Q: What does PBEsol + harmonic transition-state theory on rescaled r2SCAN geometries and vibrations give for interstitial phosphorus diffusion in Nb-Al compound NbAl3 in I4/mmm, no. 139 (in the fastest direction, within the (001) plane, under 1 bar each of PH3 and H2, as if the solution stayed dilute and no compound formed) (remark: not checked against measurements)?
A: The log10 permeability in atoms/(m·s) at 100 °C is -35.9, the log10 permeability in atoms/(m·s) at 400 °C is -9.6 and the log10 permeability in atoms/(m·s) at 800 °C is 2.8.

Task: estimate the transition-state theory on HSE06-D3(BJ)//r2SCAN+rVV10 with a ωB97M-V cluster correction result for the reaction O-H* + Ge(OEt)4 → O-Ge(OEt)3* + EtOH (first ligand exchange) on OH-terminated α-cristobalite SiO2(101) with 4.9 OH nm⁻² as single silanols (1.63 nm² cell) (remark: r2SCAN+rVV10 missed its lab check on barriers).
Answer: log10(k/s⁻¹) from the adsorbed state at 100 °C 0.0, log10(k/s⁻¹) from the adsorbed state at 200 °C 2.5, log10(k/s⁻¹) from the adsorbed state at 300 °C 4.2 and log10(k/s⁻¹) from the adsorbed state at 400 °C 5.4

Task: estimate the r2SCAN meta-GGA result for a complex of lanthanum replacing zirconium and a hydrogen interstitial defect in hafnium zirconium oxide (HfZrO4) in Pc, no. 7 (polar orthorhombic phase, Hf and Zr in alternate (001) planes, charge 0, C1 symmetry, local vibrational mode: the 2nd highest of 2, a bend or wag of H across its bond to O).
Answer: proportion of the vibrational mode's kinetic energy localised on the hydrogen of the defect 0.91 and squared amplitude of the normalised mass-weighted eigenvector on one O atom at a distance of 0.97 Å from the defect H 0.04

Task: estimate the PW6B95-D3(BJ)//ωB97X-D3(BJ) result for the gas-phase ligand exchange Rh(EtCp)(chd) + AlCl3 → Rh(chd)Cl + Al(EtCp)Cl2 (chd: 1,3-cyclohexadiene) (remark: not checked against measurements).
Answer: relative enthalpy ΔH of the singlet TS in step 1 of 2 at 298 K (separated reactants as zero) -22.9 kJ/mol

Task: estimate the DD-RSH-CAM result for chlorine replacing antimony in Al8SbAs7 in F-43m, no. 216 (an ordered alloy) (remark: a charge may not be stable).
Answer: ZPL energy for hole capture by the +1 charge state 1.34 eV

Task: estimate the binary-encounter-Bethe (BEB) theory on G0W0 levels//ωB97X-D3(BJ) result for gaseous InH2Ph (name: dihydrido(phenyl)indium) (remark: this method missed its lab check).
Answer: peak electron-impact total ionization cross section (TICS) 19.4 Å²

Task: estimate the LAK on r2SCAN geometries result for a Ga atom (with a share of the trapped electrons; neighbours O at 1.85, 1.87 and 1.97 Å; nearest metal Ga at 2.42 Å; 1.68 Å from the defect) at an O vacancy holding one H (charge -1; as H on metal; the missing O was bonded to 3 Ga; nearest metals Ga at 1.6 Å, Ga at 1.7 Å, Ga at 2.1 Å, Ga at 3.4 Å and Ga at 3.5 Å) in amorphous InGaZnO_x (In/Ga/Zn molar ratio 1/4/1) (remark: such values missed their lab check; a learned potential made the glass; metals trap two of the electrons, and in HSE06 such forms are almost never as stable as charge +1; the sign means little, as η is near 1).
Answer: ⁷¹Ga NMR quadrupolar coupling parameter C_Q -22.7 MHz and electric-field-gradient (EFG) asymmetry η 0.85

Task: estimate the PBEsol on HSE06 geometries result for Hf on La's site next to Hf on La's site in hexagonal La2O3 in P-3m1 (charge +1, spin 1/2, about C1 symmetry, nucleus: O with 1 Hf at 2.05 Å and 3 La at 2.39 to 2.46 Å, 2.05 Å from the atom with the most spin, mean of 2 alike) (remark: this charge is never the stable one; the sign means little, as η is near 1).
Answer: ¹⁷O quadrupole coupling constant 0.55 MHz